Calculated properties

r2SCAN+rVV10 gives a 2D sheet of rhombohedral Sn2HfSiO6 (space group R3) (1 layer) a formation enthalpy of -2.5 eV atom⁻¹.

r2SCAN meta-GGA predicts that monoclinic Zn2C2P3N (space group Cc) has a formation enthalpy of 0.3 eV atom⁻¹.

r2SCAN+rVV10 predicts that triclinic NiS6F2 (space group P-1) (remark: doubtful: it includes the strain energy of another functional's geometry) has a formation enthalpy of -0.6 eV atom⁻¹.

DFT (PBEsol) gives cubic Ba2CaRuO6 (space group Fm-3m) (remark: not the ground state) a formation enthalpy of -2.3 eV atom⁻¹.